Simulation summary

formula	space group	case	functional	principal ¹³C hyperfine value (smallest in size) [MHz]	principal ¹³C hyperfine value (middle in size) [MHz]	principal ¹³C hyperfine value (largest in size) [MHz]	core-polarization part of the isotropic ¹³C hyperfine coupling [MHz]
4H-SiC	P63mc	Cl on C's site next to interstitial F, 4H polytype, charge -1, spin 1/2, on the hexagonal site of C, about C1 symmetry, nucleus: C with 4 Si at 1.88 to 1.90 Å, 4.4 Å from the atom with the most spin	HSE	18.3	18.4	23.5	-1.39